Calculated properties

Within PBEsol on HSE06 geometries, Tc on Al's site in alpha-Al2O3 (R-3c) (charge 0, spin 1, about C1 symmetry, nucleus: Tc with 6 O at 2.00 to 2.06 Å, part of the defect and with the most spin) (remark: not checked against measurements) is found to have a CQ(⁹⁹Tc) of -55.2 MHz.